Calculated properties

Within PET-OMAD-S (machine-learned potential), Rb$_{2}$CaSn (Cmcm, no. 63) is found to have an average volume per atom of 48.6 A^3/atom.

Within DFT-PBEsol, Pd$_{3}$B$_{2}$ (R$\bar{3}$c, no. 167) is found to have an average volume per atom of 11.7 A^3/atom.